formula & symmetry & method & remark & highest-frequency Γ mode without LO–TO splitting [cm⁻¹] \\
\hline
Lu2CoNi3 & R-3m, no. 166 & r²SCAN & without LO-TO splitting & 283 \\
Mg4GeSe5 & I4/m, no. 87 & HSE & doubtful: the cell's symmetry or starting geometry may have kept it from a lower structure; without LO-TO splitting & 235 \\